Simulation summary

Within HSE06 ΔSCF on r²SCAN geometries, an O atom (neighbours Zn at 2.05 Å (which has 4 O), Zn at 2.07 Å (4 O), Zn at 2.07 Å (5 O), In at 2.16 Å (5 O)) in indium zinc oxide (amorphous, 1 In per 2 Zn) (defect-free, quenched sample 6) (remark: not checked against measurements; a learned potential made the glass) is found to have an O 1s core-level binding energy shift relative to the O average in the defect-free film of -0.27 eV. Si on Zr's site next to Si on Zr's site in monoclinic ZrO2 [P21/c] (charge +1, spin 1/2, about C1 symmetry, nucleus: Si with 4 O at 1.64 to 1.66 Å, part of the defect, 2.89 Å from the atom with the most spin) was studied in PBEsol on HSE06 geometries (remark: the isotropic part lacks core polarization), where its isotropic HFCC of ²⁹Si equals 16.0 MHz and its A$_{dip}$(²⁹Si) (A∥ = A$_{iso}$ + 2A_dip) equals -0.59 MHz. Within PBE0-D3(BJ)/SMD//B3LYP-D4, the aqueous-phase attack of H2O on the oxide of SiGe (modeled by the Ge(OH)$_{3}$-OSiH$_{3}$ cluster) with rupture of the Ge–O bond (no further explicit waters, etchant at 1 mol/L, direct path with no adduct) (remark: this method missed its lab check; the change with temperature is unreliable) is found to have a decadic logarithm of the Eyring–Polanyi rate per bond in s⁻¹ at 80 °C in neat water of -3.3 and a decadic logarithm of the Eyring–Polanyi rate per bond in s⁻¹ at 160 °C in neat water of -1.3. An N atom (bonded to 2 C and Si) of intact adsorbed SiMe2(NMe2)2 on fluorinated wurtzite ZnO(10-10), with 11.9 F per nm² (coverage 0.75 per nm²) was studied in r²SCAN on r²SCAN+rVV10 geometries (remark: the surface is metastable, as it has a lower form; a bond of the surface opens), where its Bader charge on N in the ground state equals -1.52 e, its atoms-in-molecules (AIM) charge on N with the core vacancy present and its charge counted equals -1.32 e and its change in adsorbate Bader electron population from the ground state to the core-hole state (overestimates electron transfer) equals 0.12. one Zr atom on suspended single-layer 1H-WS$_{2}$ with a pair of neighbouring V_S in the upper face was studied in r²SCAN+rVV10 (remark: not checked against measurements; from below, a trap on the path costs more to leave), where its activation energy for passing through the sheet from above, starting from the landing site equals 4.92 eV and its penetration barrier from below, relative to the landing site equals 1.68 eV. Within harmonic transition-state theory on RPBE//rev-vdW-DF2, HCHO* → HCO* + H* on Ru(0001) with 1.9 chd per nm² (1.59 nm² cell, chd: 1,3-cyclohexadiene) is found to have a log10 of the forward rate constant in s⁻¹ at 200 °C of 13.0, a log10 of the forward rate constant in s⁻¹ at 300 °C of 13.1 and a log10 of the forward rate constant in s⁻¹ at 400 °C of 13.1. Within HSE06-D3//r²SCAN+rVV10, NH2 adsorbed on GaN(10-10), with one NH2 on each top Ga and one H on each top N (coverage 1.01 per nm², intact) (remark: not checked against measurements) is found to have an adsorbate binding energy E$_{b}$ (more negative = stronger binding) of -0.37 eV. Within r²SCAN molecular dynamics, one impact of a neutral 25 eV N atom on bare monoclinic HfO2(-111) (incident along the normal, on a line that passes 0.80 Å from O 1.2 Å below the top and 1.59 Å from Hf 1.2 Å below the top, slab at 0 K, depths below the host's highest atom, negative above it) (remark: one trajectory, not a mean) is found to have a projectile–nearest-atom separation at 0.5 fs of 3.48 angstrom, a projectile–nearest-atom separation at 3.9 fs of 3.03 angstrom, a projectile–nearest-atom separation at 7.3 fs of 2.64 angstrom, a projectile–nearest-atom separation at 10.7 fs of 2.05 angstrom, a projectile–nearest-atom separation at 14.1 fs of 1.51 angstrom and a projectile–nearest-atom separation at 18.1 fs of 1.04 angstrom. Within transition-state theory on ωB97M-V//PBE0-D3(BJ), the gas-phase reaction MoCl4(NCMe)2 + H2 → MoHCl3(NCMe)2 + HCl (NCMe: acetonitrile) (remark: not checked against measurements; oxidative addition wasn't searched) is found to have a log10 of the pseudo-first-order rate coefficient (s⁻¹) at 200 °C under 100 Pa of the co-reactant of -10.2, a log10 of the pseudo-first-order rate coefficient (s⁻¹) at 300 °C under 100 Pa of the co-reactant of -7.7 and a log10 of the pseudo-first-order rate coefficient (s⁻¹) at 400 °C under 100 Pa of the co-reactant of -5.9. The band of the bend of OH bonded to Si (mixed with the Si-O stretch of OH bonded to Si; motion of the slab's own bonds; the lower in wavenumber of 2 such; 3 modes per cell) at the reacting site after the step O-HfCl3* + glycol → O-HfCl2(OCH2CH2OH)* + HCl (earlier: HfCl4 binds at O-H and loses Cl as HCl) on low-cristobalite SiO$_{2}$(101) (single-silanol coverage: 4.9 nm⁻²) (1.6 nm² cell) was studied in PBEsol (remark: not checked against measurements; another conformer than in r2SCAN+rVV10; the product may have lower forms), where its absolute IR intensity A per cell (E-field perpendicular to the surface) equals 160 km/mol. the reaction HfCp2Cl2* → HfCp2Cl* + Cl* on Hf/N-terminated HfN(100) was studied in rev-vdW-DF2 (remark: this method puts whole depositions too far uphill), where its ΔE$_{rxn}$ (species adsorbed separately) equals -1.07 eV. Within PBEsol on HSE06 geometries, Mn incorporated on the Si sublattice (MnSi) in sinoite (Si$_{2}$N$_{2}$O) (charge +1, spin 1, about C1 symmetry, nucleus: N with 1 Mn at 1.76 Å and 2 Si at 1.76 Å, 1.76 Å from the atom with the most spin, the higher in isotropic coupling's size of 2 such) is found to have an isotropic ¹⁴N hfcc of -1.94 MHz, a ¹⁴N dipolar HFCC A$_{dip}$ (A∥ = A$_{iso}$ + 2A_dip) of -1.59 MHz and a Voronoi atomic spin population ρ of 0.070 electrons. Within RPBE + transition-state theory with a kT/h prefactor, Si dangling bond with two Si and one O back bonds near the Si(001)/Al$_{2}$O$_{3}$ interface (0.6 Å into the Si from interface 1, the upper (001) face of Si against Al2O3, total charge 0, reaction: Si-H + NH3 → Si-NH2 + H2) (remark: one path at one site in one model; the bonds that change differ from those named; the products have a lower arrangement; not checked against measurements) is found to have a zero-point-corrected log10 of the reverse reaction rate in s⁻¹ at 125 °C of 6.4 and a zero-point-corrected log10 of the reverse reaction rate in s⁻¹ at 400 °C of 9.3. a single Cu adatom on monolayer 1T-PtS2 was studied in PBEsol (remark: the same calculation in r2SCAN+rVV10 missed its lab check on barriers), where its adatom migration barrier for hopping in the most favourable direction equals 0.228 eV. Within DD-PBE0 on HSE06 geometries, an Y–H defect pair (Y$_{\mathrm{Al}}$–H$_{\mathrm{i}}$) in wurtzite AlN (charge 0, spin 1/2, about Cs symmetry, nucleus: Al with 4 N at 1.88 to 1.89 Å, 3.9 Å from the atom with the most spin, mean of 2 alike) (remark: this charge is never the stable one; the isotropic part lacks core polarization) is found to have a ²⁷Al isotropic hyperfine coupling constant of 29.7 MHz and a ²⁷Al anisotropic hyperfine constant b (A∥ = a + 2b) of 3.39 MHz. the reaction SiH4* → SiH3* + H* on Si-terminated tetragonal MoSi2(112) precovered with 16.9 F per nm² (1.24 nm² cell) was studied in rev-vdW-DF2 (remark: this method missed its lab check on clean surfaces' barriers; the layer has a lower arrangement that the search missed; the surface itself rearranges; the layer rearranges into a higher form than its reference, and a lower one may exist; may include a further rebuilding of the surface), where its transition-state energy referenced to the vapor-phase reactant equals 1.46 eV and its difference in gas-referenced transition-state energy between the covered and clean surfaces (covered − clean) equals 1.23 eV. Interstitial As in rhombohedral LaAlO3 [R-3c] was studied in HSE06 (remark: a lower state may be missing; r2SCAN misplaces the host's 4f levels; the host's gap may be too narrow; this method missed its lab check), where its (3+/1+) level relative to the valence band maximum equals 2.48 eV, its (3+/1+) level's depth below the conduction band minimum equals 3.00 eV, its (1+/1-) level relative to the valence band maximum equals 3.97 eV and its (1+/1-) level's depth below the conduction band minimum equals 1.51 eV. Within r²SCAN on r²SCAN+rVV10 geometries, a freestanding anatase (I41/amd) TiO$_{2}$ (101) slab with 6 cation layers (2×1 cell, bare, doped with 1 Hf for Ti per 39 Å² cell, dopants in the second cation layer) (remark: the same calculation in r2SCAN+rVV10 missed its lab check) is found to have a segregation energy from the film's middle (negative if favorable) of -0.043 eV per Hf. Within PBE0-D3(BJ) on r²SCAN+rVV10 geometries, one H2 molecule in amorphous As2Se3 (remark: not checked against measurements; a learned potential made the glass; in some cells a lower path may be missing, or the top is approximate, as no saddle converged) is found to have a median of E$_{TS}$ − E$_{gas}$ for permeation over 5 cells (TS: highest point of the easiest path through the glass, gas: free-gas reference state) of 0.39 eV and an overall diffusion barrier along the optimal minimum-energy path (MEP) through the glass, referenced to the lowest-energy site (5-cell median) of 0.53 eV. An O atom (neighbours In at 2.06 Å (which has 5 O), In at 2.07 Å (5 O), In at 2.15 Å (6 O)) in amorphous oxide with a metal composition of In:Ga:Zn = 3:2:1 (defect-free, quenched sample 8, 1 eV broadening, energy scale calibrated to ZnO's measured peak) was studied in r²SCAN with a full core hole (remark: such values missed their lab check; a learned potential made the glass), where its O K-edge absorption onset at a cross section of 0.25 Mb equals 531.17 eV, its O K-edge absorption centroid position in the 528–548 eV window equals 538.22 eV, its location of the 1st of 4 maxima in the O K-edge absorption cross-section equals 532.5 eV, its energy position of oxygen K-edge XANES peak 2 of 4 equals 535.4 eV, its energy position of peak 3 of 4 in the O K-edge absorption spectrum equals 539.5 eV and its energy of the 4th of 4 peaks in the oxygen K-edge X-ray absorption spectrum equals 546.9 eV. Within LDA, sphalerite-structure Al$_{0.75}$Sc$_{0.25}$N:(Ca,Si) with 2.08 at.% Ca and 2.08 at.% Si relative to all cations (stress-free, one quasi-random Al34Sc12SiCaN48 cell) (remark: not checked against measurements) is found to have a total energy relative to the wurtzite structure of 104.9 meV per formula unit. Zn$_{2}$SnO$_{4}$ (P$_{4122}$):Sb_Zn 12.5%, 3.1×10²¹ cm⁻³ (periodic array of neutral dopants, site beside 4 O, at the undoped r2SCAN lattice, site symmetry 2, no spin-orbit coupling) was studied in HSE06 on r²SCAN geometries (remark: not checked against measurements; its carriers are neither clearly free nor bound), where its doping-induced shift of the lowest sublevel of the split valence band edge equals -0.245 eV, its spectral weight of the lowest sublevel of the split valence band edge equals 22 %, its ΔE on doping of the 2nd-lowest split VBM level equals -0.188 eV, its spectral weight w of the second-lowest-lying state split from the VB edge equals 8 %, its doping-induced shift of the third-lowest split valence band edge level equals 0.021 eV and its spectral weight of the third-lowest component of the split valence band edge equals 52 %. Within HISS + transition-state theory with a kT/h prefactor, an O vacancy near the interface of amorphous SiO2 on monolayer MoS2 (2.5 Å into the amorphous SiO2 from interface 1, total charge 0, reaction: Si-Si + NH3 → Si-NH2 + H-Si) (remark: one path at one site in one model; not checked against measurements) is found to have a log10 of the zero-point-energy-corrected forward reaction frequency in Hz (s⁻¹) at 125 °C of -5.3, a log10 of the zero-point-energy-corrected forward reaction frequency in Hz (s⁻¹) at 400 °C of 2.4, a zero-point-corrected log10 of the reverse reaction rate in s⁻¹ at 125 °C of -25.7 and a zero-point-corrected log10 of the reverse reaction rate in s⁻¹ at 400 °C of -9.7. Within harmonic transition-state theory on r²SCAN+rVV10//rev-vdW-DF2, the reaction NbCp2* → Nb(cyclo[CCHCHCHCH])(Cp)* + H* on Si-terminated NbSi2(10-12) (remark: the same calculation in rev-vdW-DF2 missed its lab check on barriers; an adsorbate's ring lies on the surface, and has nearly left its metal) is found to have a log10 of the forward rate constant in s⁻¹ at 200 °C of 10.0, a log10 of the forward rate constant in s⁻¹ at 300 °C of 10.6 and a log10 of the forward rate constant in s⁻¹ at 400 °C of 11.1. Within DD-PBE0 on HSE06 geometries, a vacancy of Zr in ZrSiO4 [I41/amd] (charge -1, spin 1/2, about C1 symmetry, nucleus: Si with 4 O at 1.63 Å, 3.47 Å from the atom with the most spin) (remark: this charge is never the stable one; the state is in doubt; the isotropic part lacks core polarization) is found to have an isotropic HFCC of ²⁹Si of 1.01 MHz and an A$_{dip}$(²⁹Si) (A∥ = A$_{iso}$ + 2A_dip) of -0.38 MHz. Within ωB97X-D3(BJ), the transition state of the gas-phase protolysis RuCl2(CO)3 + HCOOH → Ru(HCOO)Cl(CO)3 + HCl (singlet path) is found to have a length of the developing hydrogen–chlorine bond of 1.41 angstrom and a Mayer bond index for the forming H-Cl bond of 0.71. Within r²SCAN+rVV10, the reaction Sn(Me2amd)2* + H(Me2amd)(g) → Sn(Me2amd)3* + H* (on O) (Me2amd = N,N'-dimethylacetamidinate) at a top Sn atom (originally bonded to 5 O) on bare rutile SnO2(110) (1.29 nm² cell) (remark: not checked against measurements; a state may be metastable; sensitive to the slab's thickness) is found to have a reaction energy of the ligand's uptake of 0.27 eV. the aqueous cleavage of the Si-O bond of Si(OSiH3)2(O⁻)-OSiH3 (a cluster model of SiO2 in an alkali) by HF with H3O⁺ (3 further explicit waters, etchant at 1 mol/L, its parts already together, associative path) was studied in ωB97M-V/C-PCM//B3LYP-D4 (remark: this method missed its lab check), where its Gibbs free energy barrier at 25 °C (largest rise from the reactants or any preceding minimum) equals 44.0 kJ/mol and its log10 of the pseudo-first-order Eyring rate constant per bond in s⁻¹ at 25 °C and 1 mol/L preassociated etchant equals 5.1. Er incorporated on the Zn sublattice (ErZn) in ordered ZnSe$_{0.25}$S$_{0.75}$ [P$\bar{4}$3m] (an ordered alloy, with the pure elements as reservoirs) was studied in rev-vdW-DF2 with HSE06 band edges (remark: the guest's 4f shell is frozen; not checked against measurements), where its energy of defect formation with the Fermi level at the gap centre equals -1.53 eV and its thermodynamically stable charge state at E$_{F}$ = E$_{VBM}$ + E$_{g}$/2 equals 1 e. An H on metal at an O vacancy holding one H (charge -1; with two electrons trapped on metals) in indium gallium oxide (amorphous, 3 In per 1 Ga) was studied in r2SCAN (remark: such values missed their lab check, which had only other elements; a learned potential made the glass; most sites may ionize in a larger cell; some sites aren't minima in HSE06; some sites include a lasting rearrangement of the glass; most sites are probably less stable than at charge +1), where its average absolute value of C_Q(²H) across 18 sites equals 0.060 MHz, its minimum magnitude of the ²H quadrupolar coupling constant C_Q over 18 sites equals 0.025 MHz, its highest absolute value of C_Q(²H) across 18 sites equals 0.094 MHz, its spread (1 s.d.) in the absolute value of the nuclear quadrupole coupling constant C_Q of ²H among 18 sites equals 0.020 MHz, its ²H quadrupole coupling constant magnitude C_Q averaged over the 5 sites where the ²H bonds to 2 In equals 0.060 MHz and its ²H quadrupole coupling constant magnitude C_Q averaged over the 3 sites where the ²H bonds to 3 In equals 0.028 MHz. Within PBEsol ΔSCF on r²SCAN+rVV10 geometries, an Al atom (in AlClHO; bonded to O and Cl, and to 2 O of the surface) of the adsorbed product of the step O-AlMeCl* + H2O → O-AlCl(OH)* + CH4 (earlier: AlMe2Cl monomer binds at O-H and loses Me as CH4) on hydroxylated hexagonal La$_{2}$O$_{3}$(0001) with a surface OH concentration of 10.0 × 10¹⁴ cm⁻² (coverage 0.83 per nm²) (remark: its lab check passed, but had no case like this; one of several forms of this termination; the surface is metastable, as it has a lower form; its calibration, in a metal, may not carry over; the product may have lower forms; a little less sure, as it converged slowly) is found to have an Al 2p3/2 binding energy (referenced to the vacuum level of the adsorbate-free surface, calibrated to one measured line) of 77.28 eV. an isolated Sn atom adsorbed on the basal plane of single-layer 1T-ZrS$_{2}$ was studied in PBEsol (remark: the same calculation in r2SCAN+rVV10 missed its lab check on metal adatoms), where its E$_{ad}$, free-atom reference (negative for exothermic adsorption) equals -3.102 eV.